## AcCrS3 (Pnma)
a calculation of effective masses (r²SCAN on HSE06's structure, without spin-orbit coupling) results
distance from the holes' edge to the other spin's: 0.00 eV